With HISS, we obtain for an O vacancy near the interface of SiO<sub>2</sub> deposited on the polar faces of GaN (GaN(0001)/a-SiO<sub>2</sub>, Ga face, interface 1, 4.4 Å into a-SiO<sub>2</sub>, site coordinated by 2 Si, Fermi energy at the GaN valence-band edge, vs. O<sub>2</sub> molecules) (remark: one site in one model; not checked against measurements) a formation energy (charge 0) of 6.08 eV.

With HSE06, we obtain for an interstitial O<sub>2</sub> in amorphous InGaZnO_x (In:Ga:Zn = 5:1:6) (adjacent to a void, where the 0 charge state is a spin-triplet O<sub>2</sub> molecule with one O coordinated to no cation and the other to In at 2.60 Å, Fermi energy at the conduction band edge, with respect to gaseous O<sub>2</sub>) (remark: a learned potential made the glass; not checked against measurements, and a related check on crystals missed; without dispersion; one site in one model) a formation energy (charge 0) of 1.30 eV, a formation energy (charge -1) of 0.64 eV and a formation energy (charge -2) of 0.45 eV.

With rev-vdW-DF2, we obtain for Ta((CH<sub>3</sub>)<sub>3</sub>CN) adsorbed at the (10-12) face of TaSi<sub>2</sub> with Si termination (remark: this method missed its lab check) a formation energy (against Ta(s), CH4(g), NH3(g) and H2(g)) of 1.77 eV.

With RPBE//rev-vdW-DF2, we obtain for Al(CH3CH(CH2)CH3)(iPr-amd) adsorbed on Al/Ni-terminated NiAl(110) (iPr-amd: N,N'-diisopropylacetamidinate) (remark: the same calculation in rev-vdW-DF2 missed its lab check) a formation energy (against Al(s), CH4(g), NH3(g) and H2(g)) of 10.86 eV.